{"compound": "As diffusion along the Σ11 (113)[11̄0] symmetric tilt grain boundary in fcc Rh", "method": "r²SCAN", "remark": "this method missed its lab check", "energy difference between substitutional As and the most stable state of As there [eV]": 0.00, "substitutional arsenic–rhodium vacancy pair energy relative to the most stable arsenic state there [eV]": 1.16, "energy of interstitial or interstitialcy As above the most favourable As configuration there [eV]": 1.68}